DFT results

Q: What does ωB97M-V/C-PCM//B3LYP-D4 with no outer waters give for the aqueous equilibrium [B(OH)4]⁻ + H3PO4 ⇌ [B(HPO4)(OH)2]⁻ + 2 H2O (ligand, in any protonation state: phosphate) (remark: not checked against measurements, and ωB97M-V/SMD's mean absolute error on binding constants is 8.1 log units)?
A: The log Keq at 25 °C is 14.0.

Task: estimate the r2SCAN-D4/SMD//B3LYP-D4 with no outer waters and a literature proton hydration energy result for the aqueous equilibrium [Ti(OH)4(H2O)2] + Cl⁻ + H⁺ ⇌ [TiCl(OH)3(H2O)2] + H2O (remark: not checked against measurements, and ωB97M-V/SMD's mean absolute error on binding constants is 8.1 log units).
Answer: log Keq at 25 °C 10.2

Task: estimate the LC-ωPBE-D3(BJ)/SMD//B3LYP-D4 with no outer waters result for the aqueous equilibrium [B(OH)3] + C4H6O6 ⇌ [B(C4H4O6)(OH)] + 2 H2O (ligand, in any protonation state: L-tartrate) (remark: not checked against measurements, and ωB97M-V/SMD's mean absolute error on binding constants is 8.1 log units).
Answer: log Keq at 25 °C -2.4

Q: What does DLPNO-CCSD(T)/CBS//B3LYP-D4 plus ωB97M-V/SMD solvation with no outer waters give for the reaction of [WO3(OH)]⁻ with H2O2 in water to give [WO2(O2)(OH)]⁻ and H2O (ligand, in any protonation state: peroxide) (remark: not checked against measurements, and ωB97M-V/SMD's mean absolute error on binding constants is 8.1 log units)?
A: The log Keq at 25 °C is 5.2.

Q: What does ωB97M-V/SMD//B3LYP-D4 with 12 explicit outer waters give for 1:1 complex formation in water (Ge(OH)4 + C2H2O4 ⇄ Ge(C2O4)(OH)2(H2O)2) (ligand, in any protonation state: oxalate) (remark: not checked against measurements, and ωB97M-V/SMD's mean absolute error on binding constants is 1.8 log units)?
A: The log Keq at 25 °C is 4.6 and the standard molar Gibbs energy of reaction at 25 °C is -26.4 kJ/mol.

Q: What does ωB97M-V/SMD//B3LYP-D4 with 12 explicit outer waters plus a DLPNO-CCSD(T) correction found without them give for the aqueous equilibrium [MoO3(OH)]⁻ + C2H2O4 ⇌ [MoO2(C2O4)(OH)(H2O)]⁻ (ligand, in any protonation state: oxalate) (remark: not checked against measurements, and ωB97M-V/SMD's mean absolute error on binding constants is 1.8 log units)?
A: The log Keq at 25 °C is 6.1.

Task: estimate the PBE0-D3(BJ)/SMD//B3LYP-D4 with no outer waters result for the formation of [VO(C2HO4)(OH)(H2O)2]⁺ from [VO2(H2O)4]⁺ and C2H2O4 in water with loss of 2 H2O (ligand, in any protonation state: oxalate) (remark: not checked against measurements, and ωB97M-V/SMD's mean absolute error on binding constants is 8.1 log units).
Answer: log Keq at 25 °C -0.5

Task: estimate the ωB97M-V/SMD//B3LYP-D4 with 12 explicit outer waters result for the aqueous equilibrium [NbO(OH)4(H2O)]⁻ + H2O2 ⇌ [NbO(O2)(OH)2(H2O)2]⁻ + H2O (ligand, in any protonation state: peroxide) (remark: not checked against measurements, and ωB97M-V/SMD's mean absolute error on binding constants is 1.8 log units).
Answer: log Keq at 25 °C 7.3 and standard molar Gibbs energy of reaction at 25 °C -41.4 kJ/mol

Q: What does ωB97M-V/SMD//B3LYP-D4 with 12 explicit outer waters give for the ligand exchange [Ti(OH)4(H2O)2] + C3H6O3 → [Ti(C3H4O3)(OH)2(H2O)2] + 2 H2O in water (ligand, in any protonation state: L-lactate) (remark: not checked against measurements, and ωB97M-V/SMD's mean absolute error on binding constants is 1.8 log units)?
A: The log Keq at 25 °C is 14.4 and the standard molar Gibbs energy of reaction at 25 °C is -81.9 kJ/mol.

Q: What does PBE0-D3(BJ)/SMD//B3LYP-D4 with 12 explicit outer waters give for the aqueous equilibrium [B(OH)4]⁻ + C2H5NO2 ⇌ [B(C2H4NO2)(OH)3]⁻ + H2O (ligand, in any protonation state: glycinate) (remark: not checked against measurements, and ωB97M-V/SMD's mean absolute error on binding constants is 1.8 log units)?
A: The log Keq at 25 °C is -2.5.

Q: What does ωB97M-V/SMD//B3LYP-D4 with no outer waters give for the aqueous equilibrium [Ti(C6H4O2)(OH)2(H2O)2] + C6H6O2 ⇌ [Ti(C6H4O2)2(H2O)2] + 2 H2O (ligand, in any protonation state: catecholate) (remark: not checked against measurements, and ωB97M-V/SMD's mean absolute error on binding constants is 8.1 log units)?
A: The log Keq at 25 °C is 1.6 and the standard molar Gibbs energy of reaction at 25 °C is -9.1 kJ/mol.

Task: estimate the LC-ωPBE-D3(BJ)/SMD//B3LYP-D4 with no outer waters result for the aqueous equilibrium [SiO2F2]²⁻ + HF + H2O ⇌ [SiF3(OH)3]²⁻ (remark: not checked against measurements, and ωB97M-V/SMD's mean absolute error on binding constants is 8.1 log units).
Answer: log Keq at 25 °C 10.9

Q: What does r2SCAN-D4/SMD//B3LYP-D4 with no outer waters give for the aqueous equilibrium [ReO3(OH)(H2O)] + HF ⇌ [ReO3F(H2O)2] (remark: not checked against measurements, and ωB97M-V/SMD's mean absolute error on binding constants is 8.1 log units)?
A: The log Keq at 25 °C is 3.9.

Q: What does PBE0-D3(BJ)/SMD//B3LYP-D4 with no outer waters give for the aqueous speciation reaction [Sb(OH)3] + C2H8O7P2 = [Sb(C2H6O7P2)(OH)(H2O)] + H2O (ligand, in any protonation state: 1-hydroxyethane-1,1-diphosphonate) (remark: not checked against measurements, and ωB97M-V/SMD's mean absolute error on binding constants is 8.1 log units)?
A: The log Keq at 25 °C is 6.8.

Task: estimate the r2SCAN-D4/SMD//B3LYP-D4 with 12 explicit outer waters result for the aqueous equilibrium [MoO3(OH)]⁻ + C6H6O2 ⇌ [MoO2(C6H4O2)(OH)(H2O)]⁻ (ligand, in any protonation state: catecholate) (remark: not checked against measurements, and ωB97M-V/SMD's mean absolute error on binding constants is 1.8 log units).
Answer: log Keq at 25 °C -0.3

Q: What does LC-ωPBE-D3(BJ)/SMD//B3LYP-D4 with no outer waters give for the aqueous equilibrium [Hf(OH)4(H2O)2] + C6H8O7 ⇌ [Hf(C6H5O7)(OH)(H2O)3] + 2 H2O (ligand, in any protonation state: citrate) (remark: not checked against measurements, and ωB97M-V/SMD's mean absolute error on binding constants is 8.1 log units)?
A: The log Keq at 25 °C is 14.6.

Task: estimate the ωB97M-V/C-PCM//B3LYP-D4 with no outer waters result for the aqueous equilibrium [NbO(OH)4(H2O)]⁻ + C2H5NO2 ⇌ [NbO(C2H4NO2)(OH)3]⁻ + 2 H2O (ligand, in any protonation state: glycinate) (remark: not checked against measurements, and ωB97M-V/SMD's mean absolute error on binding constants is 8.1 log units).
Answer: log Keq at 25 °C 8.9

Q: What does PBE0-D3(BJ)/SMD//B3LYP-D4 with no outer waters give for the reaction of [AsO2(OH)2]⁻ with H4SiO4 in water to give [AsO2(H3SiO4)(OH)]⁻ and H2O (ligand, in any protonation state: silicate) (remark: not checked against measurements, and ωB97M-V/SMD's mean absolute error on binding constants is 8.1 log units)?
A: The log Keq at 25 °C is -0.1.

Q: What does LC-ωPBE-D3(BJ)/SMD//B3LYP-D4 with no outer waters give for the aqueous equilibrium [Ge(OH)5]⁻ + H2O2 ⇌ [Ge(HO2)(OH)4]⁻ + H2O (ligand, in any protonation state: peroxide) (remark: not checked against measurements, and ωB97M-V/SMD's mean absolute error on binding constants is 8.1 log units)?
A: The log Keq at 25 °C is 1.5.

Task: estimate the DLPNO-CCSD(T)/CBS//B3LYP-D4 plus ωB97M-V/SMD solvation with no outer waters result for the aqueous ligand exchange reaction [Ge(OH)6]²⁻ + H2O2 → [Ge(HO2)(OH)5]²⁻ + H2O (ligand, in any protonation state: peroxide) (remark: not checked against measurements, and ωB97M-V/SMD's mean absolute error on binding constants is 8.1 log units).
Answer: log Keq at 25 °C 4.4

Q: What does ωB97M-V/C-PCM//B3LYP-D4 with no outer waters give for the displacement of 3 H2O from [Hf(OH)2(H2O)6]²⁺(aq) by C5H8O2(aq) to form [Hf(C5H7O2)(OH)(H2O)4]²⁺(aq) (ligand, in any protonation state: acetylacetonate) (remark: not checked against measurements, and ωB97M-V/SMD's mean absolute error on binding constants is 8.1 log units)?
A: The log Keq at 25 °C is 9.7.

Q: What does PBE0-D3(BJ)/SMD//B3LYP-D4 with 12 explicit outer waters give for the aqueous equilibrium [MoO2(OH)2(H2O)] + C6H6O3 ⇌ [MoO2(C6H5O3)(OH)(H2O)] + H2O (ligand, in any protonation state: maltolate) (remark: not checked against measurements, and ωB97M-V/SMD's mean absolute error on binding constants is 1.8 log units)?
A: The log Keq at 25 °C is 6.9.

Q: What does ωB97M-V/SMD//B3LYP-D4 with 12 explicit outer waters give for the ligand exchange [TaO(OH)3(H2O)2] + C4H7NO4 → [Ta(C4H5NO4)(OH)3] + 3 H2O in water (ligand, in any protonation state: iminodiacetate) (remark: not checked against measurements, and ωB97M-V/SMD's mean absolute error on binding constants is 1.8 log units)?
A: The log Keq at 25 °C is 5.1 and the standard molar Gibbs energy of reaction at 25 °C is -29.4 kJ/mol.

Task: estimate the LC-ωPBE-D3(BJ)/SMD//B3LYP-D4 with no outer waters result for the uptake of dissolved H2O2 by the aqueous [VO(O2)(H2O)4]⁺ cation to form [VO(H2O2)(O2)(H2O)3]⁺ with loss of one H2O (ligand, in any protonation state: peroxide) (remark: not checked against measurements, and ωB97M-V/SMD's mean absolute error on binding constants is 8.1 log units).
Answer: log Keq at 25 °C -5.2